Computed values

Calculations on Sn3GeSi2N8 (Pm) (+0.75% biaxial strain in the (010) plane) with DFT-PBEsol yield a theoretical energy band gap of 1.04 eV.

Calculations on K4HF3 (P4/mmm, No. 123) with PBE0@PBE yield a theoretical energy band gap of 5.66 eV.

Calculations on HfZrO4 (P-4m2) (+1.5% biaxial strain in the (100) plane) with DFT-HSE06 yield a theoretical energy band gap of 5.91 eV.

Calculations on Al2TaNbN4O2 (P1, No. 1) (under biaxial strain of +2% in the (001) plane) with DFT-PBE yield a theoretical energy band gap of 2.76 eV.

Calculations on BaCO3 (R32, No. 155) with PBE+D3 yield a theoretical energy band gap of 4.39 eV.

With DFT-PBEsol, we obtain for GaSc2BN4 (Pm, No. 6) a theoretical energy band gap of 1.79 eV.

With DFT-HSE06, we obtain for ordered CdSe0.5Te0.5 (P3m1, No. 156) (under biaxial strain of +1.6% in the (0001) plane) a theoretical energy band gap of 1.17 eV.

Calculations on K2TaNbO6 (R3m) (at 4 GPa) with DFT-HSE06 yield a theoretical energy band gap of 3.39 eV. As measured, KTa0.5Nb0.5O3 (alloy) at ambient pressure has a band gap of 3.6 eV.